Ba2La4S5O3 (space group Cm) by r²SCAN+D4 (remark: doubtful: it includes the strain energy of another functional's geometry) => ΔH_mix relative to BaLa2O4 (Fd-3m) and BaLa2S4 (Fd-3m) 24.37 meV/atom
Ba2La4SO7 (space group R3m) by r2SCAN (remark: doubtful: the cell and its end members may not have kept one structure) => ΔH_mix relative to BaLa2O4 (Fd-3m) and BaLa2S4 (Fd-3m) 23.69 meV/atom